Calculated properties

Q: What does DFT (LDA) give for In₂TeSe (Ima2) (remark: doubtful: it includes the strain energy of another functional's geometry)?
A: The energy of mixing from InTe and InSe in the I4/mcm structure is 10.34 meV/atom.

Q: What does HISS+SOC give for Hf₃TaO (Pm3̄m) (+4.5% uniaxial strain parallel to [110])?
A: The volume is 17.9 Å³ per atom.